Calculated properties

Formula  Case  Method  Largest F-S-F angle [degrees]
gaseous SF3Cl⁻  doublet, anion of: chlorotrifluorosulfur  ωB97X-D3(BJ)  165